Calculated properties

Q: What does r²SCAN ΔSCF on r²SCAN+rVV10 geometries give for a Hf atom (bonded to 4 N, and to O of the surface) of intact adsorbed Hf(NMe2)4 on Si0.5Ge0.5(100) with Si–OH and Ge–H on every dimer, alternating sides along the dimer row (surface coverage 0.82 nm⁻²) (remark: not checked against measurements; one random arrangement of the alloy; at best metastable, as a reacted form is lower; less sure for a transition metal in a compound)?
A: The initial-state component of the Hf 4f7/2 CLS relative to Hf bonded to 4 N in gaseous TDMAH is 1.00 eV.